{"formula": "Ti(0001) on ZrO2(101) (tetragonal zirconia structure)", "xc": "r2SCAN+rVV10 with HSE06 band edges", "barrier height ΦBn [eV]": 1.26}
{"formula": "AlP(100) (F-43m) deposited on BaCO3(101) (Pnma)", "xc": "r2SCAN+rVV10 with HSE06 band edges", "valence band offset of AlP with respect to BaCO3 [eV]": 3.35, "conduction band offset of AlP with respect to BaCO3 [eV]": -0.65}